pristine GaN (10-10) facet, C atom (in C4H13N2Si; bonded to 3 H and N; C-N 1.49 Å; one of 2 alike) of reacted SiH(NMe2)3 (split into C4H13N2Si (on Ga and N) and C2H6N (on Ga)), adsorbate coverage of 1.01 per nm²
functional: PBEsol ΔSCF on r2SCAN+rVV10 geometries
remark: its lab check passed, but had no case like this; other products may be lower
C 1s binding energy (referenced to the vacuum level of the adsorbate-free surface, calibrated to one measured line): 290.98 eV

hydroxylated α-Al2O3(0001), with 15.3 bridging OH per nm², N atom (in a molecule with no bond to the surface; bonded to 3 C; one of 2 alike) of intact adsorbed 1,3-dimethylimidazol-2-ylidene, coverage 0.73 per nm²
functional: HSE06 ΔSCF on r2SCAN+rVV10 geometries
N 1s binding energy (referenced to the vacuum level of the adsorbate-free surface, calibrated to one measured line): 405.56 eV

niobium(IV) carbide (Fm-3m), migration of the osmium interstitial
functional: r²SCAN
remark: not checked against measurements
barrier to long-range 3D migration: 1.25 eV
formation energy of the highest transition state for Os migration, referenced to bulk Os: 9.98 eV

a-Ga-Zn-O (cation ratio Ga:Zn = 5:1), O atom (bonded to 3 Ga; to 2 Ga and 1 Zn without the defect; 2.67 Å from the defect) at interstitial H (charge -1; as H on metal; nearest metals Ga at 1.5 Å, Zn at 2.2 Å, Ga at 2.7 Å, Ga at 3.0 Å and Ga at 3.3 Å)
functional: r²SCAN
remark: not checked against measurements; a learned potential made the glass; usually not the lowest form at this charge; includes a lasting rearrangement of the glass; without the cell's charged background, about 0.2 eV higher per unit of positive charge; with the core hole its sign may differ
initial-state O 1s core-level shift (CLS) from the mean O binding energy in the defect-free film: -0.68 eV
ΔE_B(O 1s, initial state) with respect to the same site in the defect-free cell: -0.29 eV

interstitial H atom in a stack of amorphous HfO2 and amorphous SiO2 contacted on both sides by TiN(001) electrodes, with 1.7 additional O atoms per square nanometre, 4.0 Å from the electrode's outer plane at interface 1 (with the amorphous HfO2), in the amorphous HfO2, 8.6×10¹³ per cm²
functional: HSE
remark: one site in one model
Bader charge transfer from defect to electrode, in electrons gained by the electrode: -0.44
shortest interatomic distance from the H atom to a bonded neighbor, Hf: 1.870 Å
net atomic charge of H from Bader analysis: -0.52 e

uncovered (111) face of iridium, surface Ir atom (bonded to 9 Ir, and to Hf of the adsorbate; 0.1 Å above the adsorbate-free surface's top heavy atom; one of 2 alike) beside intact adsorbed HfCp(NMe2)3, adsorbate coverage of 0.98 per nm²
functional: r2SCAN on r2SCAN+rVV10 geometries
remark: partly dissociated, with a bond stretched by over 18%
ground-state partial charge on Ir from Bader analysis: -0.35 e
Bader atomic charge q(Ir) in the core-hole final state, hole charge counted: -0.48 e

titanium disilicide (Cmcm), indium at the silicon position (In_Si), most stable of the symmetry-inequivalent sites
functional: r²SCAN
partial charge on indium from Bader analysis: -0.05 e
In magnetic moment: 0 μB
defect relaxation volume: 10.1 Å3
shortest indium-silicon distance: 2.61 Å
shortest indium-titanium distance: 2.76 Å

(001)-oriented SrTiO3/SrHfO3 perovskite superlattice, alternating 3 and 1 cation planes, zero stress
functional: r2SCAN+rVV10
remark: not checked against measurements
energy of formation from the perovskites, 0.75 SrTiO3 + 0.25 SrHfO3: 40.7 meV per formula unit

reactant complex of the gas-phase ligand exchange Co(tmeda)Cl2 + Zn(C2H5)2 → Co(tmeda)(C2H5)Cl + Zn(C2H5)Cl, quartet; tmeda: tetramethylethylenediamine
functional: PW6B95-D3(BJ)//ωB97X-D3(BJ)
remark: not checked against measurements
H − H(separated reactants) at 298 K: -50.4 kJ/mol

CuAu-I ordered InGaAs2 (P-4m2), C on As's site next to interstitial H, In and Ga in alternate (001) planes (the real alloy is mostly random), charge 0, Cs symmetry, local vibrational mode: the 4th highest of 6
functional: r²SCAN
remark: the structure may be metastable in r2SCAN
deuterium isotopic shift Δν in the harmonic approximation (D substituted for the defect H): -61.9 cm-1
H/D wavenumber ratio in the harmonic approximation on deuteration of the defect: 1.121
harmonic isotopic shift Δν relative to ¹²C on ¹³C labeling of the defect's C atom: -18.2 cm-1

gaseous SbHMe2, name: hydridodimethylantimony
functional: G0W0@ωB97X-D3(BJ)//ωB97X-D3(BJ)
binding energy of the occupied level numbered 1 from the HOMO, degenerate sets counted once: 8.9 eV

near-interface O vacancy with incorporated H in the Si4O5N2/Si(001) stack, z = 0.6 Å into amorphous Si4O5N2, with z = 0 at interface 1
functional: HISS
remark: one site in one model; not checked against measurements
H binding energy at fixed charge state q = +1 (free-atom reference, positive = bound): 4.14 eV
H binding energy at fixed charge state q = 0 (free-atom reference, positive = bound): 3.30 eV
H binding energy at fixed charge state q = -1 (free-atom reference, positive = bound): 4.17 eV
hydrogen binding energy referenced to the free atom for a Fermi level at the silicon valence band edge (positive when bound): 3.80 eV
E_bind (isolated H atom reference, E_F = E_V + E_g/2 of Si, > 0 if bound): 3.30 eV
energy required to remove H as a free atom with E_F at the bottom of the Si conduction band: 3.80 eV